Q: What does DFT-PBEsol give for ZnCN2 [P63/mmc] (remark: doubtful)?
A: The hole mass (harmonic mean over directions) is 1.115 m_e.

Q: What does rSCAN give for YCoZn<sub>4</sub> [No. 216] (P = 2.5 GPa) (remark: doubtful: the gap is so narrow that the bands may be inverted)?
A: The hole mass (harmonic mean over directions) is 0.200 m_e.

Q: What does DFT-r2SCAN give for YAgSeTe [No. 166]?
A: The hole mass (harmonic mean over directions) is 0.697 m_e.

Task: estimate the DFT-r2SCAN result for Ga4Al3As7 [R3] (at 2 GPa).
Answer: hole mass (harmonic mean over directions) 0.199 m_e

Q: What does DFT-PBEsol give for NaC<sub>9</sub>H<sub>7</sub>O<sub>7</sub> [No. 2] (remark: doubtful)?
A: The hole mass (harmonic mean over directions) is 2.529 m_e.

Q: What does DFT-r2SCAN give for PbZnTe<sub>2</sub> [No. 12]?
A: The hole mass (harmonic mean over directions) is 0.600 m_e.

Task: estimate the MN15-L result for In<sub>3</sub>P<sub>2</sub>As [No. 119].
Answer: hole mass (harmonic mean over directions) 0.155 m_e

Q: What does r²SCAN+rVV10 give for CdI2-type nickel(IV) oxide ([1-100] axis strained uniaxially by +1.6%) (remark: doubtful)?
A: The hole mass (harmonic mean over directions) is 3.367 m_e.

Task: estimate the DFT (LDA) result for KCN [R3m] (at 20 GPa).
Answer: hole mass (harmonic mean over directions) 2.362 m_e

Q: What does DFT (LDA) give for SiSb<sub>4</sub>Te<sub>7</sub> [No. 164] (remark: doubtful: the gap is so narrow that the bands may be inverted)?
A: The hole mass (harmonic mean over directions) is 0.074 m_e.

Task: estimate the DFT (LDA) result for InAl3As2P2 [P3m1].
Answer: hole mass (harmonic mean over directions) 0.300 m_e

Task: estimate the SCAN result for Li<sub>2</sub>SrGeSe<sub>4</sub> [No. 121].
Answer: hole mass (harmonic mean over directions) 0.649 m_e

Q: What does GLLB-SC give for CdBH<sub>5</sub> [No. 15]?
A: The hole mass (harmonic mean over directions) is 1.190 m_e.

Task: estimate the GLLB-SC result for GeH3BCl5NSi [P21/m] (at 3 GPa).
Answer: hole mass (harmonic mean over directions) 2.449 m_e

Q: What does DFT-r2SCAN give for Sn5Ge3O8 [P4mm] (+0.75% biaxial strain in the (001) plane)?
A: The hole mass (harmonic mean over directions) is 3.359 m_e.

Task: estimate the TASK result for Ga<sub>2</sub>TeSe [No. 186].
Answer: hole mass (harmonic mean over directions) 0.360 m_e

Q: What does vdW-DF-cx give for C<sub>6</sub>Cl<sub>4</sub>S<sub>4</sub> [No. 14] ([001] axis strained uniaxially by +2.4%)?
A: The hole mass (harmonic mean over directions) is 2.961 m_e.

Q: What does rev-vdW-DF2 give for elemental nitrogen [No. 63] (P = 4.5 GPa)?
A: The hole mass (harmonic mean over directions) is 3.039 m_e.

Q: What does DFT-r2SCAN give for PbGe<sub>2</sub>Cl<sub>6</sub> [No. 12] ([100] axis strained uniaxially by -1%)?
A: The hole mass (harmonic mean over directions) is 2.529 m_e.

Q: What does SCAN give for Ba<sub>2</sub>SrZr<sub>3</sub>O<sub>9</sub> [No. 25]?
A: The hole mass (harmonic mean over directions) is 1.427 m_e.

Task: estimate the DFT-r2SCAN result for RbHg<sub>2</sub>InTe<sub>4</sub> [No. 23].
Answer: hole mass (harmonic mean over directions) 1.115 m_e, shear modulus (Hill average) 7.72 GPa, Young's modulus (Hill average) 19.47 GPa, Poisson's ratio (Hill average) 0.261 and longitudinal speed of sound in a polycrystal 2.027 km/s

Q: What does mTASK give for NaLi<sub>2</sub>Rh<sub>3</sub>S<sub>6</sub> [No. 148] ([0001] axis strained uniaxially by -0.8%)?
A: The hole mass (harmonic mean over directions) is 1.195 m_e.

Task: estimate the DFT-r2SCAN result for Li2MgCl4 [Cmmm] (remark: doubtful).
Answer: hole mass (harmonic mean over directions) 1.477 m_e

Task: estimate the DFT-r2SCAN result for La<sub>4</sub>Ti<sub>3</sub>O<sub>12</sub> [No. 148] ([11-20]–[1-100] shear strain: +3.6%) (remark: doubtful).
Answer: hole mass (harmonic mean over directions) 1.328 m_e

Q: What does N12 give for Ge<sub>4</sub>SnSTe<sub>2</sub>Se<sub>2</sub> [No. 12] (remark: doubtful: the gap is so narrow that the bands may be inverted)?
A: The hole mass (harmonic mean over directions) is 0.089 m_e.

Task: estimate the r²SCAN+D3(BJ) result for Y<sub>3</sub>ScIn<sub>4</sub>O<sub>12</sub> [No. 6].
Answer: hole mass (harmonic mean over directions) 1.343 m_e

Task: estimate the DFT-PBEsol result for LaYO<sub>2</sub>Te [No. 107] (biaxial ε<sub>∥</sub> = -0.8%, (001) plane).
Answer: hole mass (harmonic mean over directions) 0.447 m_e, energy relative to the unstrained cell 1.503 meV/atom and mean in-plane stress, positive in tension -1.516 GPa

Task: estimate the DFT-HSE06 result for Mg<sub>2</sub>SnZnO<sub>4</sub> [No. 10] (remark: doubtful).
Answer: hole mass (harmonic mean over directions) 1.122 m_e

Q: What does HLE17 give for zinc telluride [No. 181] (biaxial ε<sub>∥</sub> = -1.2%, (11-20) plane)?
A: The hole mass (harmonic mean over directions) is 0.190 m_e.
As measured, unstrained ZnTe (zinc blende, F-43m) has a hole mass of 0.6 m_e (single value).

Task: estimate the DFT-r2SCAN result for wurtzite-stannite CZGeS [No. 31] (uniaxial [010] strain of +1.6%, laterally clamped).
Answer: hole mass (harmonic mean over directions) 0.523 m_e, energy relative to the unstrained cell 1.700 meV/atom and uniaxial stress, positive in tension 2.071 GPa

Task: estimate the DFT-PBEsol result for MgGa2Se3Te [C2].
Answer: hole mass (harmonic mean over directions) 0.326 m_e and energy relative to the P1 order with 50% unlike pairs 7.631 meV/atom

Task: estimate the PBEsol+D3(BJ) result for Na4HgP2 [R-3m] (-0.75% uniaxial strain along [0001]).
Answer: hole mass (harmonic mean over directions) 0.731 m_e